Within GFN1-xTB (tight binding), a 2D sheet of ordered W0.5Mo0.5S2 (in-plane ε_xx = ε_yy = +4%) is found to have an E_strain of 34.61 meV/atom and an average in-plane stress (tensile positive) of 4.245 N/m.
pyrite-type CdS2 (Pa-3, cubic) (+3% strain along [111], no Poisson relaxation) was studied in optB88-vdW, where its E_strain equals 5.568 meV/atom and its longitudinal stress in uniaxial tension (+) or compression (−) equals 2.680 GPa.
Ti2CO (R-3m, rhombohedral) (+2% biaxial strain in (11-20), no Poisson relaxation) was studied in MACE-MPA-0 (machine-learned potential), where its E_strain equals 11.95 meV/atom and its average in-plane stress (σ_xx + σ_yy)/2 (tensile > 0) equals 8.914 GPa.
Within non-SCC DFTB (tight binding), low quartz (SiO2) (-3% biaxial strain in (0001), no Poisson relaxation) is found to have an E_strain of 5.691 meV/atom and an average in-plane stress (σ_xx + σ_yy)/2 (tensile > 0) of -2.648 GPa.
In3AlP2As2 (Cm) (+4.5% biaxial strain in the (100) plane) was studied in DFT (PBEsol), where its E_strain equals 39.21 meV/atom and its average in-plane stress (σ_xx + σ_yy)/2 (tensile > 0) equals 5.314 GPa.
Within PET-OMat-S (machine-learned potential), VMo3N4 (P-3m1) (+2% biaxial strain in the (0001) plane) is found to have an E_strain of 15.94 meV/atom and an average in-plane stress (σ_xx + σ_yy)/2 (tensile > 0) of 12.58 GPa.
Within PET-OMat-S (machine-learned potential), AgFeGa4Se8 (C2) (+2.25% shear strain between [010] and [100]) is found to have an E_strain of 0.962 meV/atom and a shear stress τ of 0.532 GPa.
PdIrMn6 (P-6m2, hexagonal) (under uniaxial strain of -1.6% in the [0001] direction) was studied in PET-OMAD-S (machine-learned potential), where its E_strain equals 3.881 meV/atom and its longitudinal stress in uniaxial tension (+) or compression (−) equals -6.867 GPa.
β-Ag2Te (P21/c, monoclinic) (shear strain of +1.5% between the [010] and [100] directions) was studied in r2SCAN meta-GGA, where its E_strain equals 0.284 meV/atom and its shear stress τ equals 0.263 GPa.
Zn5S2Se2Te (R3m, rhombohedral) (+0.8% isotropic strain within the (0001) plane) was studied in PET-OMat-S (machine-learned potential), where its E_strain equals 1.075 meV/atom and its average in-plane stress (σ_xx + σ_yy)/2 (tensile > 0) equals 0.895 GPa.
Within DFT (PBEsol), matlockite-type BaFBr (under uniaxial strain of -2.4% in the [110] direction) is found to have an E_strain of 2.638 meV/atom and a longitudinal stress in uniaxial tension (+) or compression (−) of -1.375 GPa.
Within SevenNet-0 (machine-learned potential), TiCdH3F3 (Pmmm, orthorhombic) (under uniaxial strain of -2.4% in the [010] direction) is found to have an E_strain of 5.423 meV/atom and a longitudinal stress in uniaxial tension (+) or compression (−) of -4.157 GPa.